Computed values

crystal  system  functional  remark  transition-state N–Si bond length for the bond being broken [Å]  abs(ν_imag) at the TS, rigid slab [1/cm]  net Bader charge of the adsorbate at the transition state [e]  ΔZPE‡ (forward) [eV]
the reaction SiH2N(C(CH3)(NCH(CH3)2))(CH(CH3)2)* → iPr-amd* + SiH2* on Si-terminated NiSi2(111)  iPr-amd: N,N'-diisopropylacetamidinate  rev-vdW-DF2  -  2.63  120  -0.55  -0.09
SiN* dissociation to N* and Si* on the Ru(10-15) surface  -  rev-vdW-DF2  -  2.58  164  -0.35  -0.03
the reaction SiF2N(CH3)2* → N(CH3)2* + SiF2* on Si-terminated MnP-type RhSi(011) (axes b < a < c)  -  rev-vdW-DF2  -  2.78  97  -0.30  -0.05
reaction SiN(C(CH3)(NCH(CH3)2))(CH(CH3)2)* → iPr-amd* + Si* on Ni/Si-terminated NiSi(111)  iPr-amd: N,N'-diisopropylacetamidinate  rev-vdW-DF2  the barrier may be too low, as DFT didn't follow the whole path  2.61  41  -0.55  -0.06
the reaction SiCl2N(CH3)2* → N(CH3)2* + SiCl2* on Si-terminated C54-TiSi2(111)  -  rev-vdW-DF2  -  3.00  127  -0.90  -0.06
elementary step SiIN(CH3)2* + * → N(CH3)2* + SiI* on tetragonal MoSi2(112) with Si termination  -  rev-vdW-DF2  -  2.43  44  -0.73  -0.04